InGa2N3 (Cm); DFT (PBE); CBM effective mass: 0.09 m_e
PbHgTe₂ (R3m, No. 160), sheet, 2L; r2SCAN+D3(BJ); CBM effective mass: 0.07 m_e
TiSn₂S₆ (C2/m, No. 12), sheet, layer count 1; PBE+D3(BJ); CBM effective mass: 0.78 m_e
H₄SnN₂F₂ (C2/m, No. 12), sheet, 2L; rev-vdW-DF2; CBM effective mass: 0.42 m_e
Sc₂Ge₂S₅ (P3̄m1, No. 164); DFT-LDA; CBM effective mass: 0.35 m_e
B₄P₃N (P4̄3m, No. 215); DFT (PBEsol); CBM effective mass: 0.44 m_e
ordered GeS₀.₅Se₀.₅ (Pmc2₁, No. 26), sheet, 4L; PBE+rVV10L (remark: doubtful); CBM effective mass: 0.41 m_e
α-PtO₂ (P3̄m1, No. 164), sheet, layer count 1; PBE+D3(BJ); CBM effective mass: 1.52 m_e